cubic scandium trifluoride by DFT-PBE -> static permittivity 8.4
GeSiO4 (P21), +3% uniaxial strain along [100] by DFT-PBEsol -> hole mass (harmonic mean over directions) 2.774 m_e, energy relative to the unstrained cell 1.541 meV/atom, uniaxial stress, positive in tension 1.481 GPa
trigonal Cd<sub>2</sub>OS (P3m1, No. 156), +3.6% isotropic strain within the (0001) plane by DFT-PBEsol -> volume 20.7 Å³/atom
rhombohedral GaZnPtCa (R3m, No. 160), with the lattice vectors of SrPtZnGa by DFT-PBE -> density of states within about 0.2 eV of the Fermi level 0.505 states/eV per atom, mean Fermi velocity 5.688 10⁵ m/s
trigonal PtSSe (P3m1, No. 156), uniaxially strained by +1% along [1-100] by optB88-vdW -> density of states within about 0.4 eV of the Fermi level 0.205 states/eV per atom
zinc-blende cadmium telluride (F-43m, No. 216), under uniaxial strain of +3.6% in the [001] direction, other dimensions fixed by rSCAN -> energy relative to the unstrained cell 6.486 meV/atom, uniaxial stress, positive in tension 1.786 GPa
hexagonal lead(II) selenide (P6<sub>3</sub>/mmc, No. 194) by SCAN (remark: doubtful: it includes the strain energy of another functional's geometry) -> energy relative to the rocksalt structure 117.3 meV/atom
cadmoselite (cadmium selenide) by DFT-PBEsol -> density 5.624 g/cm³, mean distance to the nearest neighbour 2.636 Å, lattice constant a 4.308 Å, lattice constant c 7.032 Å, mean distance from the Cd site to its 4 nearest neighbours 2.638 Å; vs experimental value: density = 5.66 g/cm³, a = 6.05 Å
Cs2MoNaF6 (Fm-3m), +1.2% biaxial strain in the (111) plane by optB86b-vdW -> largest spin moment on one atom 2.598 μB
ZrTiS4 (R-3m) by LAK -> density of states within about 0.2 eV of the Fermi level 0.311 states/eV per atom
CdZnBr4, sheet by DFT-PBEsol (remark: doubtful) -> hole mass (harmonic mean over directions) 0.957 m_e
orthorhombic Al<sub>2</sub>WTi (Cmmm, No. 65) by DFT (LDA) -> density of states within about 0.2 eV of the Fermi level 0.520 states/eV per atom, mean Fermi velocity 4.256 10⁵ m/s
rhombohedral zinc metasilicate (R32, No. 155), uniaxially strained by +3.6% along [0001] by rSCAN -> calculated band gap 3.44 eV
monoclinic tantala (Cm, No. 8), uniaxially strained by +1.5% along [001] by DFT-PBE -> lattice constant a 12.76 Å, lattice constant b 7.059 Å, lattice constant c 7.317 Å, density 7.900 g/cm³, mean distance to the nearest neighbour 1.953 Å, shortest distance from Ta to its first shell of neighbours 1.872 Å; vs experimental value: unstrained Ta2O5 (rhombic): density = 8.2 g/cm³
KNaNiF4 (Fmm2), -2% biaxial strain in the (110) plane by DFT (r2SCAN) -> net moment 0.00 μB/atom
orthorhombic SnGeSi<sub>2</sub>O<sub>8</sub> (Cmm2, No. 35), -2% isotropic strain within the (001) plane by DFT (r2SCAN) -> volume 8.9 Å³/atom